Calculated properties

Q: What does r2SCAN meta-GGA give for a neutral C monovacancy in Mn23C6 (#225) (in the carbon-rich limit)?
A: The formation energy is 1.19 eV.

Task: estimate the r²SCAN with HSE06 band edges result for a Li substitutional on Zn in ordered Mg0.8Zn0.2O (#12) (remark: further charges may be stable).
Answer: zero phonon line (electron capture at charge 0) 4.62 eV, relaxation energy (electron capture at charge 0) 1.14 eV, mean phonon energy (electron capture at charge 0) 69 meV, lower bound on the Huang Rhys factor (electron capture at charge 0) 16.6, classical barrier to nonradiative capture (electron capture at charge 0) 2.66 eV and emission peak if radiative (electron capture at charge 0) 3.48 eV

Q: What does r2SCAN meta-GGA give for the (100) facet of Nb2GeSiSb2 (#115) (a half layer of NbGeSb termination above NbSiSb)?
A: The tensile surface stress averaged over directions is 1.5 N/m.

Q: What does DD-RSH-CAM give for a Zr substitutional on Dy in Dy2ZnS4 (#62) (4a (0, 0, 0)) (remark: 4f levels left out)?
A: The transition level above valence band (+1/0) is 2.74 eV, the transition level below conduction band (+1/0) is 1.11 eV, the transition level above valence band (0/-1) is 3.57 eV and the transition level below conduction band (0/-1) is 0.29 eV.